Calculated properties

- cubic double perovskite strontium aluminum niobate, tantalum incorporated on the strontium sublattice, 1 of 8 replaced: hybrid DFT (HSE06) (remark: doubtful: the result may have an error that comes from the set-up or the analysis) mean dopant-site bond length (CN = 12) 2.626 angstrom
- NaTl2AlF6 (space group Fm-3m), zinc incorporated on the thallium sublattice, 1 of 8 replaced: hybrid DFT (HSE06) (remark: doubtful: the result may have an error that comes from the set-up or the analysis) mean dopant-site bond length (CN = 12) 2.892 angstrom